compound, space group, case, theory, theoretical band gap Eg [eV]
Ag1 Al1 Cu1 Pt1, P4/mmm, "(1,1) superlattice", r²SCAN, 0.0